Computed values

[r2SCAN] La-Co-In compound La3Co2In3 (P-62m): resistivity times mean free path along worst axis = 77.3 ×10⁻¹⁶ Ω m²
[r2SCAN] Mn-Rh-Ga compound MnRh4Ga5 (P4/mmm): resistivity times mean free path along worst axis = 22.5 ×10⁻¹⁶ Ω m², spin polarisation of current = 7 %
[r2SCAN] Zr-Cu-Au compound Zr3Cu2Au (P4mm): resistivity times mean free path along worst axis = 33.8 ×10⁻¹⁶ Ω m²
[r2SCAN] HfP2 (P4/nmm): resistivity times mean free path along worst axis = 43.0 ×10⁻¹⁶ Ω m²